DFT results

## Ge2Ta, slab cut parallel to the (0001) plane, about 9 Å thick, with W for the outermost Ta
r2SCAN meta-GGA results
remark: doubtful: the average over energy may be far from the value at the Fermi level itself, and can even change the other way
mean density of states in a window of roughly ±0.2 eV centred on E_F: 0.542 states/eV per atom